First-principles data

Task: estimate the r2SCAN result for Rb2TaF2Br4 (C2/m).
Answer: length of lattice vector a 9.549 Å, lattice constant b 10.59 Å, unit-cell parameter c 7.019 Å, ρ 4.359 g/cm^3, mean nearest-neighbour (NN) spacing 2.492 Å and angle β between the conventional lattice vectors a and c 130.4 °

Task: estimate the r2SCAN result for the point defect P(Se) (site 2 of 2) in a sheet of ordered PtS₀.₅Se₁.₅ (1 out of 12) (remark: doubtful).
Answer: workfunction 5.53 eV

Task: estimate the r2SCAN result for ordered Cd₀.₂₅Zn₀.₇₅O (I4̄2m, tetragonal).
Answer: length of lattice vector a 4.700 Å and unit-cell parameter c 9.255 Å

Q: What does DSH give for the point defect Mn(Al) (site 3 of 3) in aluminum tetraoxycarbide (Cmc2₁, orthorhombic) (1 out of 24)?
A: The computed max. energy gap near EF is 4.116 eV, the computed HOMO-LUMO energy gap ΔEHL is 4.116 eV, the total magnetization of the cell is 4 μB and the largest local magnetic moment (spin contribution) is 3.946 μB.

Q: What does r2SCAN give for the B₂NP (1 0 0) surface (P4̄m2, tetragonal) (film 13.0 angstroms in thickness)?
A: The ionisation energy is 5.04 eV.

Q: What does rev-vdW-DF2 give for a neutral Ni-on-Ti antisite in TiNiSi4 (C2/m) (36-atom cell, from the pure elements) (remark: doubtful: it includes the strain energy of another functional's geometry)?
A: The ΔEf is 1.82 eV.

Q: What does LDA give for the ordered Mg₀.₄Zn₀.₆S (1 0 0) surface (Imm2, orthorhombic) (film 3.9 angstroms in thickness) (remark: doubtful: it includes the strain energy of another functional's geometry)?
A: The specific surface energy is 0.56 J/m2.

Q: What does r2SCAN give for Mg substituting for In in InAlB2P4 (Pmm2) (1 in 4) (remark: doubtful: the k-points may have missed a band edge, or a crossing of bands)?
A: The computed max. energy gap near EF is 0.526 eV.

Q: What does HSE06 give for a (001) film of La3Ga2Ge4 (about 8 Å thick (on the ordered crystal's own axes), with Sn for the outermost Ga)?
A: The DOS within ~0.2 eV of EF is 0.297 states/eV per atom.

Q: What does r2SCAN give for the neutral point defect V(Rb) in rubidium copper trichloride (C2/c, monoclinic) (simulation box of 40 atoms) (remark: doubtful: the moment doesn't fit the electron count, so bands are partly filled on this k-mesh)?
A: The total magnetization of the cell is 7.653 μB and the largest local magnetic moment (spin contribution) is 0.664 μB.

Task: estimate the r2SCAN result for the neutral point defect V(As) (site 1 of 2) in ordered InAs₀.₈Sb₀.₂ (Cm, monoclinic) (simulation box of 30 atoms).
Answer: average outward displacement of the defect's nearest neighbors -0.215 Å and max. displacement of host atoms 0.889 Å

Q: What does PBEsol give for the point defect Hf(Y) in CoIn₈Y₂ (Cmmm, orthorhombic) (1 out of 6)?
A: The DOS within ~0.4 eV of EF is 0.408 states/eV per atom.